DFT (PBEsol) gives Ba2PbZr3O9 [P4/mmm] a heat of formation of -3.08 eV per atom.
r2SCAN+rVV10 predicts that NiInSi [I4mm] (remark: doubtful: it includes the strain energy of another functional's geometry) has a heat of formation of 0.07 eV per atom.
DFT (PBE) predicts that Ho₂Fe₇Ag₄In₁₂ [Cmmm] has a heat of formation of 0.14 eV per atom.
DFT (PBE) gives Lu₄Ho₈Co₃Pb₂ [I4/mmm] a heat of formation of -0.26 eV per atom.
PBE+D3(BJ) gives Cs₆AuCuO₂ [P-6m2] (remark: doubtful: it includes the strain energy of another functional's geometry) a heat of formation of -0.55 eV per atom.
vdW-DF-C09 gives ordered Zr₀.₅Ti₀.₅PdSi₂ [Pm] (remark: doubtful: it includes the strain energy of another functional's geometry) a heat of formation of -0.56 eV per atom.
DFT-LDA predicts that CdMnTe₂ [C2/m] (remark: doubtful: it includes the strain energy of another functional's geometry) has a heat of formation of -0.07 eV per atom.
PBE+D3(BJ) gives silver copper sulfide [Cmcm] a heat of formation of -0.11 eV per atom.
PBE+D3(BJ) predicts that SnWS₄ [Cm] has a heat of formation of -0.44 eV per atom.
DFT (PBE) predicts that α-cesium lead tribromide has a heat of formation of -1.45 eV per atom.
DFT (PBE) predicts that Pb2SnTiO6 [P4mm] has a heat of formation of -1.81 eV per atom.
DFT (PBE) gives Fe₆ZnGa [P2/m] a heat of formation of 0.01 eV per atom.
DFT (PBEsol) predicts that rock salt zinc(II) oxide has a heat of formation of -1.38 eV per atom. Measurements on ZnO (P63mc) find a formation enthalpy of -348.28 kJ/mol (298.15 K).
PET-OMat-S (machine-learned potential) predicts that CoNiCuIn [F-43m] has a heat of formation of 0.15 eV per atom.
MACE-MPA-0 (machine-learned potential) predicts that FeCo₂Ni [P4/mmm] has a heat of formation of -0.01 eV per atom.
DFT (PBE) predicts that ZrGe₂SiO₈ [Pmmm] has a heat of formation of -2.19 eV per atom.